DFT results

Within binary-encounter-Bethe (BEB) theory on Hartree-Fock orbitals with an ωB97M-V threshold, gaseous Hf(NMe2)3(OEt) (name: tris(dimethylamido)(ethoxo)hafnium) (remark: not checked against measurements; Hartree-Fock's electronic state may differ from DFT's) is found to have a peak total electron-impact ionization cross section of 34.1 Å² and an electron energy at the peak of the ionization cross section of 78 eV.
Within r²SCAN+rVV10, the reaction Si-F + NH3 → Si-NH2 + HF of one molecule with one Si-F bond in F-doped silicon oxide (SiOF) with 7 at.% F (amorphous Si36F8O68 model) (at one 1.58 Å bond picked for a low transition state, with the attacked Si bonded to F at 1.58, O at 1.60, O at 1.61 and O at 1.62 Å, and the leaving F to Si at 1.58 Å, the 2nd of 2 such) (remark: the glass is a bond-switching model) is found to have a zero-point correction to the energy of the molecule beside the bond before it reacts (relative to the free gas and the empty glass) of 0.15 eV and a zero-point correction to the reaction energy (from the free gas and the empty glass, with the by-product removed to the gas) of -0.05 eV.